[DFT (r2SCAN)] LaN₃NbZr (space group P2₁/m) (remark: metallic, and in good metals electrons carry most of the heat): Pugh's ductility index (B/G) = 1.85, compressional wave velocity = 7.04 km s⁻¹, sound velocity v_T (shear mode) = 3.94 km s⁻¹, average speed of sound = 4.39 km s⁻¹, T_Debye = 550 K, amorphous limit of the lattice thermal conductivity = 1.5 W/mK
[r2SCAN+rVV10] SrRhPdBi2 (space group P21/m): width of the hyperbolic frequency range = 0.00 eV, avg. Im ε_inter for λ from 800 to 2500 nm = 32
[r2SCAN+U] Co₂Fe₃O₂₄P₆W (space group R3): elastic stiffness constant C15 = -2.6 GPa
[DFT (r2SCAN)] Ba₂O₆SbTb (space group Fm3̄m), 121Sb Mössbauer spectrum: Sb Mössbauer shift δ (w.r.t. InSb) = 8.39 mm/s, e²qQ for Sb = 0.00 mm/s
[DFT (r2SCAN)] Ag₂Pd₃Se₆ (space group C2/m): shortest Pd–Se distance = 2.50 angstrom, shortest Ag–Se distance = 2.74 angstrom
[DFT (r2SCAN)] CHfTeZr (space group P3̄m1): imaginary part of the interband dielectric function at 3 eV = 9.2, imaginary part of the interband dielectric function at 5 eV = 13
[DFT (r2SCAN)] NNb₃V₃ (space group Fd3̄m): elastic stiffness constant C11 = 353 GPa, elastic stiffness constant C12 = 155 GPa, elastic stiffness constant C44 = 90.4 GPa
[DFT (r2SCAN)] Au₅Cu₄Fe (space group P4/mmm): EFG V_zz (Fe) = 7.04 ×10²¹ V/m², η of the EFG at Fe = 0.00